When NbMoCN [No. 160] is calculated with RPA@r2SCAN, the formation energy is -0.46 eV/atom.